First-principles data

formula, space group, system, method, remark, ¹⁷O Fermi contact term [MHz], ¹⁷O anisotropic HFCC A_aniso (A∥ = A_iso + 2A_aniso) [MHz], ¹⁷O NQCC [MHz], asymmetry parameter of the electric-field-gradient (EFG) tensor, spin-up minus spin-down electron count in the atom's Voronoi cell [electrons], local s-channel spin population (PAW-sphere projection) [electrons]
monoclinic HfO2, P21/c, "vacancy of O, charge -2, spin 1, on the O site with 4 Hf at a mean 2.20 Å, about C1 symmetry, nucleus: O with 4 Hf at 2.12 to 2.25 Å, 2.25 Å from the atom with the most spin", hybrid DFT (HSE06), the ground state is unsure, -5.85, -2.47, -0.72, 0.30, 0.124, 0.001
α-quartz silica, "P3₂21, No. 154", "Mg_Si–P_Si pair, charge 0, spin 1/2, about C1 symmetry, nucleus: O with 1 Si at 1.58 Å and 1 Mg at 1.86 Å, 2.81 Å from the atom with the most spin", hybrid DFT (HSE06), "HSE06, which gave the structure, may spread the hole too far", -18.6, -22.4, 2.64, 0.84, 0.137, 0.003